Calculated properties

| formula | symmetry | theory | result |
|---|---|---|---|
| C18H14Cl2PdS2 | P-1, triclinic | HSE06 | calculated bandgap 3.37 eV |
| SrIn4Ga | Cmcm, orthorhombic | r2SCAN | hyperbolic spectral bandwidth Δ(ħω) 0.00 eV; ⟨ε_2^inter⟩ (800–2500 nm) 71 |
| CsCeBeSe4 | P21/m, monoclinic | r2SCAN+rVV10 | magnetic moment per atom 0.02 μ_B/atom |
| AgTeF5 | Pnma, orthorhombic | r2SCAN+rVV10 shifted to the HSE06 gap | refractive index along the a axis at 589 nm 1.67; refractive index at 589 nm for light polarized along b 1.72; n (E ∥ c, λ = 589 nm) 1.66 |